r2SCAN+rVV10 run on Ba3MgN [P63/mmc] finished: E_form = -0.4 eV/atom
PBEsol+DMFT at 600 K with no U on the anions and a fixed double counting, paramagnetic run on PtNiO2 [R-3m], double counting: fixed, kelvin: 600 finished: computed paramagnetic-phase band gap from dynamical mean-field theory = 0.0 eV, mass renormalisation factor within DMFT = 3.0, electronic specific heat coefficient γ per formula unit from dynamical mean-field theory = 21.9 mJ/(mol K²), maximum persistent local moment μ_loc (one Cartesian component, paramagnetic DMFT) = 0.9 Bohr magnetons, largest equal-time local moment ⟨m_z²⟩^(1/2) from dynamical mean-field theory (DMFT) = 1.43 Bohr magnetons